clean (0001)-oriented α-Al2O3 surface, surface Al atom (bonded to 3 O, and to Cl of the adsorbate; 0.3 Å above the adsorbate-free surface's top heavy atom) beside reacted SiMeCl3 (split into CH3Cl2Si (on Al and O) and Cl (on Al)), at a coverage of 0.73/nm² by PBEsol ΔSCF on r²SCAN+rVV10 geometries (remark: its lab check passed, but had no case like this; other products may be lower) → core-level Al 2p3/2 binding-energy shift (relative to the substrate's own line) 0.25 eV
pristine RuAl (110) facet, surface Al atom (bonded to 6 Ru and 3 Al, and to C and Co of the adsorbate; 0.1 Å below the adsorbate-free surface's top heavy atom) beside reacted Co(CO)3(NO) (split into C2CoNO3 (on Al and Ru) and CO (on Ru)), at a coverage of 1.00/nm² by RPBE ΔSCF on r²SCAN+rVV10 geometries (remark: its lab check passed, but had no case like this; other products may be lower) → core-level Al 2p3/2 binding-energy shift (relative to the substrate's own line) 0.40 eV
pristine NiAl (110) facet, surface Al atom (bonded to 6 Ni and 4 Al, and to F of the adsorbate; 0.1 Å above the adsorbate-free surface's top heavy atom) beside reacted WF6 (split into F5W (on Al and Ni) and F (on Al)), at a coverage of 1.08/nm² by PBEsol ΔSCF on r²SCAN+rVV10 geometries (remark: its lab check passed, but had no case like this; other products may be lower) → core-level Al 2p3/2 binding-energy shift (relative to the substrate's own line) 0.40 eV